1. Mg1 N5 Sr1 Y1 Zr2(0001) surface in R3m: r2SCAN (remark: may be polar) surface energy 1.7 J/m2
2. Fe4 Nb1 W1(10-12) surface in P6_3mc: r2SCAN surface energy 2.9 J/m2
3. ReB2-type manganese diboride(11-22) surface in P6_3/mmc: r2SCAN surface energy 2.4 J/m2
4. Mn3 Nb1 Ta2(0001) surface in P-3m1, spin-restricted: r2SCAN surface energy 3.5 J/m2
5. As1 S1 Sc1(2 1 1) surface in Pnma: r2SCAN surface energy 0.6 J/m2
6. As1 Co1 Mn1(21-31) surface in P-62m: r2SCAN surface energy 1.2 J/m2
7. Cd1 Cs2 Ge4(1 1 0) surface in F-43m: r2SCAN surface energy 0.3 J/m2
8. As4 Mo1 Nb2 Zr1(0 1 1) surface in Pm: r2SCAN surface energy 1.4 J/m2
9. MnS2 in Pnnm, (100) surface: r2SCAN+rVV10 surface energy 0.6 J/m2
10. Li4Pm2TlIn in P4/mmm, (112) surface: r2SCAN+rVV10 surface energy 1.1 J/m2
11. B1 Ta3(11-23) surface in R-3c: r2SCAN (remark: perhaps lowered by a distortion) surface energy 2.5 J/m2
12. N2 Np1(3 3 1) surface in Fm-3m: r2SCAN surface energy 1.2 J/m2
13. LiTlBr4 in P21/c, (012) surface: r2SCAN+rVV10 surface energy 0.2 J/m2
14. dilithium oxide (Li2O) in P-6, (11-20) face: r2SCAN (remark: perhaps lowered by a distortion) surface energy 0.7 J/m2
15. N4 Pa3(3 1 0) surface in I-43d: r2SCAN surface energy 1.2 J/m2
16. K8CaSc6GeS16 in P2/m, (110) surface: r2SCAN surface energy 0.5 J/m2
17. Ca1 Cu1 N1(1 0 2) surface in P4_2/mmc: r2SCAN surface energy 1.4 J/m2
18. nickel monophosphide (NiP) in Pbca, (0 0 1) face, spin-restricted: r2SCAN surface energy 0.9 J/m2
19. La3 Mg4 O21 Sb5(3 0 -1) surface in C2: r2SCAN+U (remark: may be polar) surface energy 1.2 J/m2
20. B6 Li1 Na5 O12(0 1 0) surface in P1: r2SCAN surface energy 0.6 J/m2
21. Ni4GaAl2 in I4/mmm, (107) surface, no spin: r2SCAN surface energy 1.8 J/m2
22. Be2 C2 Si1(0001) surface in P6_3mc: r2SCAN (remark: may be polar) surface energy 2.6 J/m2
23. Mn12As3PTe6 in Cm, (001) surface: r2SCAN+rVV10 surface energy 0.5 J/m2
24. Cd2 O7 Se2(2 0 1) surface in Cm: r2SCAN (remark: may be polar) surface energy 0.8 J/m2
25. Co3 Cu1 Ge4 La2(1 0 3) surface in P-4m2: r2SCAN surface energy 1.1 J/m2
26. B2 Co1 Fe4 Si1(1 1 1) surface in I4/mcm: r2SCAN surface energy 2.4 J/m2
27. Al3 Mn2 Ni4(1 1 2) surface in I4/mmm: r2SCAN surface energy 1.8 J/m2
28. Fe1 Ni2 O6 Sb1(01-12) surface in R3: r2SCAN+U (remark: may be polar) surface energy 1.5 J/m2
29. Br4 Na1 Tl1(1 0 -2) surface in P2_1/c: r2SCAN+rVV10 surface energy 0.2 J/m2
30. Rb3SbTe4 in Pnma, (111) surface: r2SCAN+rVV10 surface energy 0.2 J/m2
31. Co2Mn3SiO10(OH)2 in Pm, (20-1) surface: r2SCAN+rVV10 (remark: may be polar) surface energy 1.6 J/m2
32. Cl12 I6 K4 Pt5(0 0 1) surface in P-1: r2SCAN surface energy 0.0 J/m2